Computed values

C2 Ga1 Ge1 Mo4 (space group P$\bar{6}$m2) by r²SCAN => volume 13 Å3/atom
Al1 Ge1 Mn1 (space group Pmmn), spins up-down-up-down by HISS (remark: doubtful: it includes the strain energy of another functional's geometry) => energy relative to the ferromagnetically initialized state 6.825 meV per Mn atom
Cu2CdSiSe4 (space group I-42m), on the lattice of Cu2CdGeSe4 by PBEsol+D3(BJ) => calculated band-gap energy 0.1 eV
β-MoNi$_{4}$, +1% biaxial strain in the (110) plane by r²SCAN => average DOS within approximately ±0.2 eV of the Fermi level 1.000 states/eV per atom, strain energy per atom 2.277 meV/atom, mean in-plane stress σ$_{∥}$ (positive = tensile) 3.295 GPa
Ca4 Mg1 Se6 Sr1 (space group C2/m) by PBEsol => volume 25 Å3/atom
Bi2 Mg1 O6 (space group P4$_{2}$/mnm), +1% biaxial strain in the (001) plane by r²SCAN => strain energy per atom 1.489 meV/atom, mean in-plane stress σ$_{∥}$ (positive = tensile) 2.146 GPa
F1 H5 Rb2 Si1 (space group I4mm) by PET-MAD-S 1.6 (machine-learned potential) => bulk modulus B$_{0}$ 18 GPa
Cr5 Ta1 (space group Cmmm), on the lattice of VCr5 by HISS => average DOS within approximately ±0.2 eV of the Fermi level 0.381 states/eV per atom
Co1 Ge4 Pt3 (space group Pm) by PBEsol => calculated band-gap energy 0.0 eV
Mg3 Pt2 (space group P$\bar{3}$m1) by PBEsol (remark: without LO-TO splitting) => highest-frequency Γ mode without LO–TO splitting 311 1/cm
β-MoSi2 (space group P6222), +1.6% biaxial strain in the (10-10) plane by M06-SX => calculated band-gap energy 0.8 eV
Ag2 Ga1 Sb1 Te4 (space group C2) by PET-OMat-S (machine-learned potential) => bulk modulus B$_{0}$ 37 GPa
As1 Ga3 In2 P4 (space group Cm), at 6 GPa by HSE06 => calculated band-gap energy 2.0 eV
Hf5C4N (space group R-3m) by PET-OMat-S (machine-learned potential) (remark: without LO-TO splitting) => highest-frequency Γ mode without LO–TO splitting 672 1/cm
LiNbO3-type ZnSnO$_{3}$ (space group R3c) by WC => conduction-band effective mass 0.19 m_e
Ga1 In1 Ni4 Ti2 (space group P4/mmm) by PET-OMat-S (machine-learned potential) => c$_{44}$ 46.55 GPa, Poisson's ratio (Voigt–Reuss–Hill average) 0.379, polycrystalline longitudinal elastic wave velocity v$_{l}$ 5.012 km/s, transverse wave speed c$_{T}$ in a polycrystalline solid 2.216 km/s, Debye temperature from elastic constants 310.9 K
Hg1 Na1 S1 (space group C2/m) by PBEsol => transverse wave speed c$_{T}$ in a polycrystalline solid 1.107 km/s, Debye temperature from elastic constants 125.8 K
Ge1 Pb3 Se4 (space group I4/mmm) by MACE-MPA-0 (machine-learned potential) => c$_{44}$ 13.76 GPa, Poisson's ratio (Voigt–Reuss–Hill average) 0.291, polycrystalline longitudinal elastic wave velocity v$_{l}$ 3.252 km/s, transverse wave speed c$_{T}$ in a polycrystalline solid 1.765 km/s, Debye temperature from elastic constants 192.0 K
O9 Pb3 Ru1 Ti1 Zr1 (space group Amm2), +2.4% biaxial strain in the (100) plane by PBEsol+U => average DOS within approximately ±0.4 eV of the Fermi level 0.229 states/eV per atom, electron spin polarization in an energy window around E$_{F}$ -33.15 %, max. atomic spin moment m$_{s}$ 1.169 μ_B
O2 Se1 (space group P4$_{2}$/mbc), -2.4% uniaxial strain along [100] by PET-OMat-S+D3(BJ) (machine-learned potential) => strain energy per atom 0.367 meV/atom, σ$_{uniaxial}$ (tensile > 0) -0.417 GPa
Cl1 H1 O1 Sr1 (space group P3m1) by HSE06 => volume 19 Å3/atom
Sn1 Ti5 (space group Cmmm) by LDA => calculated band-gap energy 0.0 eV
Cd2 Pb1 Se3 (space group C2/c) by PBEsol => volume 24 Å3/atom
HgSnSeTe (space group P3m1) by r2SCAN+rVV10 => density 6.720 g/cm³, nearest-neighbor distance averaged over all atoms 2.781 Å, lattice constant a 4.290 Å, c 16.30 Å, average distance from the Hg site to the atoms in its nearest-neighbour shell 2.704 Å
Pt5Cu3 (space group Cmmm) by MACE-MPA-0 (machine-learned potential) => lowest optical phonon frequency at Γ (imaginary shown as negative) 59.89 1/cm
C$_{10}$H$_{16}$N$_{4}$O$_{4}$ (space group P2$_{1}$/c) by optPBE-vdW (remark: without LO-TO splitting) => highest-frequency Γ mode without LO–TO splitting 3124 1/cm
InGa2Se4 (space group P-42m) by PET-OMat-S (machine-learned potential) (remark: without LO-TO splitting) => highest-frequency Γ mode without LO–TO splitting 241 1/cm
Ca1 Pt1 Se3 (space group P6$_{3}$/mmc) by r²SCAN => formation enthalpy -0.8 eV atom⁻¹
O3 Se1 (space group Cmcm) by HSE06+D3 => conduction-band effective mass 0.72 m_e
Cd2 Se1 Te1 (space group P3m1) by HSE06 => calculated band-gap energy 1.0 eV
Co1 Ge4 Pt2 (space group C2/m) by MACE-MPA-0 (machine-learned potential) => formation enthalpy -0.3 eV atom⁻¹
rock-salt AgCl (space group Fm-3m) by PBEsol => relative permittivity ε$_{r}$ (electronic contribution, averaged over directions) 5.471, n$_{∞}$ (orientational average) 2.339, extraordinary minus ordinary refractive index 0.000; vs expt.: electronic permittivity 4.2 (rocksalt), refractive index 2.06 (halite structure, at 589 nm)